Calculated properties

HSE06 predicts that CaGdCuSeS2 (Cmcm) has a calculated VBM–CBM gap of 2.0 eV.
HSE06 predicts that Ba2MgNpO6 (Fm-3m) has a calculated VBM–CBM gap of 4.1 eV.
HSE06 gives ZnScCrS4 (Imma) a calculated VBM–CBM gap of 2.0 eV.
HSE06 predicts that CsK2MoS4 (Fmm2) has a calculated VBM–CBM gap of 1.0 eV.
HSE06 predicts that C5H11F4N2P (P-1) has a calculated VBM–CBM gap of 5.0 eV.
r²SCAN predicts that Ru2CuZn (P4mm) has a calculated VBM–CBM gap of 0.0 eV.
GW (G0W0 from r²SCAN) gives Ba2SrIrO6 (C2/m) a calculated VBM–CBM gap of 1.7 eV.
HSE06 gives Sr2IrInC (P4/mmm) a calculated VBM–CBM gap of 0.0 eV.